Calculated properties

## GeO2 with an amorphous structure, one H2O molecule, at one cell's bottleneck, in a ring of 9 Ge and 9 O atoms, centred 2.26 Å from the nearest atom of the undisturbed glass, closest contact H to O 1.86 Å
PBE0-D3(BJ) on r2SCAN+rVV10 geometries results
remark: not checked against measurements; a learned potential made the glass; a lower path may be missing
permeation barrier (highest point on the lowest-barrier path through the glass, relative to the free gas): -0.01 eV
activation energy for diffusion, from the most stable site to the top of the easiest path through the glass: 0.76 eV

## 4H-SiC, Fe_C, 4H polytype, quasi-cubic (k) C site, charge +1, 1 unpaired electron, Fe relaxed off the site, like an interstitial beside a vacancy, no free-carrier scattering, 1e20 defects/cm³, averaged over directions
r2SCAN + T-matrix and Boltzmann transport results
remark: this method missed its lab check on dopants that give free carriers; leaves out scattering by the defect's spin or reorientation; may not be converged in the phonon mesh
phonon thermal conductivity at 300 K with the defect's mass mismatch but unchanged force constants: 237 W/(m K)

## aqueous ligand exchange [V(H2O)6]³⁺ + C3H2O4²⁻ → [V(C3H2O4)(H2O)4]⁺ + 2 H2O, ligand, in any protonation state: malonate
PBE0-D3(BJ)/SMD//B3LYP-D4 with no outer waters results
remark: the same calculation in ωB97M-V/SMD missed its lab check; the method's mean absolute error on like measurements is 10.0 log units
log₁₀ K_bind (25 °C): 27.0

## Ti vacancy in a stack of monoclinic HfO2(010) between TiN(001) electrodes with 7.5 more O per nm², 4.4 Å inside the electrode from interface 1, at a site bonded to 6 N, 9.4×10¹³ per cm²
LAK results
remark: one site in one model; not checked against measurements
formation energy at the electrode Fermi energy with respect to hexagonal close-packed Ti: 3.04 eV

## hydroxylated α-Al2O3(0001) slab carrying 15.3 bridging OH groups per square nanometer of surface, N atom (in C8H17Cu2N2; bonded to 2 C and Cu; one of 2 alike) of the adsorbed product of the step O-H* + [Cu(iPr-amd)]2 → O-Cu2(iPr-amd)* + HiPr-amd (iPr-amd = N,N'-diisopropylacetamidinato), coverage 0.73 per nm²
r2SCAN on r2SCAN+rVV10 geometries results
remark: the product may have lower forms
ground-state partial charge on N from Bader analysis: -1.27 e
Bader atomic charge q(N) in the core-hole final state, hole charge counted: -1.20 e
screening electrons gained by the adsorbate with the core hole (Bader count, which overstates charge transfer): 0.15

## C1 Hf1 (Fm-3m), vacancy-mediated migration of Zn, on C's site, paired with a vacancy of C
optB86b-vdW on r2SCAN geometries results
remark: the same calculation in r2SCAN missed its lab check
Q at fixed vacancy concentration: 3.63 eV

## NbAl3 (I4/mmm)
r2SCAN meta-GGA results
B0: 136 GPa

## wurtzite AlN, substitutional vanadium impurity at the Al site, charge 0, spin 1, about C3v symmetry, nucleus: Al with 4 N at 1.88 to 1.90 Å, 3.05 Å from the atom with the most spin, mean of 3 alike
HSE06 hybrid DFT results
remark: the isotropic part lacks core polarization
aluminum-27 A-tensor principal value closest to zero: 7.33 MHz
aluminum-27 A-tensor principal value ranked second by magnitude: 7.78 MHz
principal ²⁷Al hyperfine coupling of largest magnitude: 10.0 MHz